First-principles data

r2SCAN meta-GGA predicts that CrPtS2 in R-3m (remark: doubtful: it relaxed to a cell whose proportions differ from the given one's by over 8%; without LO-TO splitting) has a highest Γ-point phonon frequency of 452 cm⁻¹.

DSH predicts that rock salt barium monoxide (+2.4% [001] uniaxial strain) has a theoretical band-gap energy of 4.6 eV. In the lab, unstrained BaO (rocksalt, Fm-3m) shows a band gap of 4.0 eV.

HSE06 hybrid DFT predicts that Mn2FeZn in P4/mmm (remark: doubtful: it relaxed to a cell whose proportions differ from the given one's by over 8%) has a volume per atom of 15 Å³/atom.

PET-MAD-S 1.6 (machine-learned potential) gives CaMgTl2BrCl5 in P1 (at 1 GPa) (remark: doubtful) a volume per atom of 27 Å³/atom.

PET-OMAD-S (machine-learned potential) predicts that LaY3Se4 in Pm-3m has a Voigt–Reuss–Hill shear modulus of 25.18 GPa, a Young's modulus E in the Hill approximation of 68.55 GPa, an ω_max(Γ) of the simulation cell of 224.2 cm⁻¹, an E_mix (ref. LaSe and YSe, both Fm-3m) of 27.69 meV/atom and a Poisson's ratio (Hill) of 0.361.

r2SCAN meta-GGA gives Hg2MoWO8 in C2 a ρ_calc of 8.156 g/cm³, a mean nearest-neighbour distance of 1.853 Å, a cell parameter along the b axis of 6.103 Å, a unit cell dimension c of 5.143 Å, a conventional unit cell angle β of 112.1 ° and a mean nearest-neighbour (NN) distance of tungsten for a coordination number of 4 of 1.840 Å.

HSE06 hybrid DFT gives LaNbO4 in P4/nbm a lowest optical phonon frequency at Γ (imaginary shown as negative) of 40.66 cm⁻¹.

HSE06 hybrid DFT predicts that In4GaAlP2As4 in P1 has an ω_max(Γ) of the simulation cell of 378.4 cm⁻¹ and an E_mix (ref. Ga5AlP2As4 and In5AlP2As4, both R3) of 8.141 meV/atom.